We ran DFT (PBE) on LaYAlGaO6 in R3 (-1.5% (0001) biaxial strain) and found that its electron effective mass m* is 0.65 mₑ. When Ca2TiZrO6 in P4/mmm is calculated with DFT (r2SCAN), the electron effective mass m* is 0.64 mₑ. When MgCd3S3Se in Pm (at the lattice parameters of MgZn3S3Se) is calculated with DFT (PBE), the electron effective mass m* is 0.18 mₑ. We ran DFT (LDA) on HfNF in F-43m and found that its electron effective mass m* is 1.03 mₑ. When GeSi2O6 in C2 ((010) in-plane biaxial strain of +1.5%, no out-of-plane cell relaxation) is calculated with DFT (PBE), the electron effective mass m* is 0.55 mₑ. We ran DFT (PBEsol) on Pb2GaNbO6 in P4/mmm (-0.5% (100) biaxial strain) (remark: doubtful) and found that its electron effective mass m* is 0.40 mₑ. We ran DFT (LDA) on α-tungstic oxide in P4/nmm (-2% (001) biaxial strain) (remark: doubtful) and found that its electron effective mass m* is 0.24 mₑ. When unstrained WO3 (P21/c) is measured, the electron mass is 0.9 m_e (298 K, approximate value). When Zn3InScO6 in R3m (at the lattice parameters of Zn3InAlO6) is calculated with DFT (r2SCAN), the electron effective mass m* is 0.28 mₑ. We ran rSCAN on Zn2SeTe in P3m1 and found that its electron effective mass m* is 0.14 mₑ. We ran DFT (PBE) on PbGeSi4N8 in I-4 and found that its electron effective mass m* is 0.36 mₑ. We ran DFT (PBEsol) on RbNaO in P4/nmm and found that its electron effective mass m* is 0.38 mₑ. We ran DFT (PBE) on cubic CsPbF3 in Pm-3m and found that its electron effective mass m* is 0.42 mₑ. When Si2GeN4 in P21/m (+3.6% shear strain between [100] and [010]) is calculated with DFT (PBE), the electron effective mass m* is 0.42 mₑ. We ran DFT (r2SCAN) on Pb2SnTiO6 in Amm2 and found that its electron effective mass m* is 0.37 mₑ. We ran WC on yttrium monoaluminate in C2/m and found that its electron effective mass m* is 0.95 mₑ. When Sc5AlIn2N8 in P2 is calculated with DFT (PBEsol), the electron effective mass m* is 0.45 mₑ. We ran DFT (PBE) on gallium orthovanadate in Cmmm and found that its electron effective mass m* is 0.71 mₑ. We ran DFT (PBEsol) on titanium orthosilicate in C2 (remark: doubtful) and found that its electron effective mass m* is 1.97 mₑ. We ran DFT (PBEsol) on NaZnF3 in Pnma (+3% biaxial strain in the (001) plane) and found that its electron effective mass m* is 0.48 mₑ. When BaPbZr2O6 in Amm2 (at a pressure of 12 GPa) is calculated with SCAN, the electron effective mass m* is 0.92 mₑ. We ran DFT (PBEsol) on Sr2ScNbO6 in Pmm2 and found that its electron effective mass m* is 1.06 mₑ. We ran GLLB-SC on Cu4ICl3 in P-43m and found that its electron effective mass m* is 0.27 mₑ. We ran DFT (LDA) on In3Ga2AlP6 in C222 and found that its electron effective mass m* is 0.10 mₑ. When W4SSe7 in P3m1 ((0001) in-plane biaxial strain of +2.4%, no out-of-plane cell relaxation) is calculated with rev-vdW-DF2, the electron effective mass m* is 0.46 mₑ.